Task: estimate the LAK result for SrSnSe₂ in R3̄m, #166 (remark: doubtful: it includes the strain energy of another functional's geometry).
Answer: heat of formation -1.3 eV/atom

Q: What does PBEsol give for rock salt HfN in Fm3̄m, #225 (remark: doubtful: it includes the strain energy of another functional's geometry)?
A: The heat of formation is -2.0 eV/atom.
Experimentally, HfN (Fm-3m) has a formation enthalpy of -88.2 kcal/mol (B1, 298 K).

Q: What does MACE-MPA-0 (machine-learned potential) give for NaCu₄S₃O in P3m1, #156?
A: The heat of formation is -0.4 eV/atom.

Task: estimate the revPBE result for CoB₄ in Pnnm, #58 (remark: doubtful: it includes the strain energy of another functional's geometry).
Answer: heat of formation 0.0 eV/atom

Task: estimate the LDA result for KBiPb in Imma (remark: doubtful: it includes the strain energy of another functional's geometry).
Answer: heat of formation -0.3 eV/atom

Q: What does PBE give for CdHgS₂ in R3m, #160?
A: The heat of formation is -0.4 eV/atom.

Q: What does LDA give for GaAlN₂ in P3m1, #156 (remark: doubtful: it includes the strain energy of another functional's geometry)?
A: The heat of formation is -1.3 eV/atom.

Task: estimate the MACE-MPA-0 (machine-learned potential) result for CaH₂GeO₄ in I4̄2d, #122.
Answer: heat of formation -2.0 eV/atom